Computed values

Compound & Symmetry & System & Functional & Remark & Result & experimental value \\
\hline
Pd4Se & No. 114 & -2% biaxial strain in the (001) plane & PET-OMat-S (machine-learned potential) & - & lowest Γ-point phonon frequency excluding acoustic modes (imaginary reported as negative) 63.13 cm^-1 & - \\
W2GaP & P4mm & on the lattice of W2SiP & DFT-LDA & - & density of states within about 0.2 eV of the Fermi energy 0.294 states/eV per atom; average Fermi velocity 4.069 10⁵ m/s & - \\
Mg4SiGeO8 & No. 156 & - & HSE06 hybrid DFT & - & theoretical electronic band gap 5.92 eV & - \\
Tl2PdHgBr6 & No. 12 & - & r2SCAN+SOC & - & atomic volume 33.2 A^3/atom & - \\
YCoSi & No. 129 & - & WC & - & density of states within about 0.2 eV of the Fermi energy 0.947 states/eV per atom; maximum atom-resolved spin moment 0.000 μ_B & - \\
L21 NbCo2Al & - & +0.8% biaxial strain in the (001) plane & r2SCAN+SOC & - & net magnetic moment μ 0.50 μ_B/atom & unstrained NbCo2Al (L2_1, Fm-3m): saturation moment per atom = 0.338 μB \\
Co4SiGe & Imma & - & GGA-PBEsol & - & net magnetic moment μ 0.56 μ_B/atom & - \\
CaAg4P2 & No. 65 & -1.6% biaxial strain in the (001) plane & PET-MAD-S 1.6 (machine-learned potential) & without LO-TO splitting & highest Γ-point phonon frequency 373 cm^-1 & - \\
TiNb3 & No. 71 & - & r2SCAN+rVV10 & - & density of states within about 0.2 eV of the Fermi energy 1.440 states/eV per atom; average Fermi velocity 3.653 10⁵ m/s & - \\
Al2In2PAsSb2 & No. 42 & - & MACE-MPA-0 (machine-learned potential) & - & shear modulus (VRH average) 24.30 GPa; aggregate Young's modulus Y (VRH) 63.67 GPa; maximum zone-centre phonon frequency ω_max of the modelled cell 360.6 cm^-1; formation energy referenced to the I-42m phases of In4PAsSb2 and Al4PAsSb2 4.320 meV/atom; Poisson's ratio (Voigt–Reuss–Hill average) 0.310; theoretical Vickers hardness (Hv, empirical model) 3.670 GPa & - \\
IrRh3 & No. 187 & - & AM05 & - & atomic volume 13.6 A^3/atom & - \\
SrRuIrSe6 & P312 & - & r2SCAN meta-GGA & without LO-TO splitting & highest Γ-point phonon frequency 219 cm^-1 & - \\